Compound & Case & Functional & Remark & Result \\
\hline
α-cristobalite SiO2(101) with 4.9 single silanols per nm² & reaction O-Al(OMe)2* + H2O → O-Al(OH)(OMe)* + MeOH (co-reactant's ligand exchange; following O-H* + Al(OMe)3 → O-Al(OMe)2* + MeOH; the grafted Al is bonded to one O and one OH of the surface), 1.63 nm² cell & RPBE//r²SCAN+rVV10 & not checked against measurements & adsorption energy before reaction (negative if bound) -0.58 eV; reaction energy (from the separated reactants to the separated products) 0.70 eV; reaction energy (from the separated reactants to the separated products, at the best site found) -0.08 eV; reaction energy (from the separated reactants to the adsorbed products, before desorption) -0.46 eV; desorption energy of the gaseous product 1.16 eV \\
(110)-oriented silicon in which every top surface atom carries one H atom & etch step (*Si)(*SiH)2Si• + SF6(g) → (*Si)(*SiH)2SiF + SF5(g) (the dangling bond taking F from SF6), 1.25 nm² cell & RPBE//r²SCAN+rVV10 & not checked against measurements & adsorption energy before reaction (negative if bound) 0.02 eV; reaction energy (from the separated reactants to the separated products) -1.74 eV; reaction energy (from the separated reactants to the adsorbed products, before desorption) -1.69 eV; desorption energy of the gaseous product -0.04 eV \\
clean (111) surface of germanium in its 2×2 adatom reconstruction & reaction SiH3Cl(g) → SiH3* + Cl* (dissociative adsorption; SiH3 goes to the Ge rest atom and Cl to the Ge adatom) at an adatom and the nearest rest atom (bare Ge and bare Ge), 1.66 nm² cell & HSE06-D3(BJ)//r²SCAN+rVV10 & not checked against measurements & adsorption energy before reaction (negative if bound) -0.47 eV; reaction energy (from the separated reactants to the product) -1.23 eV \\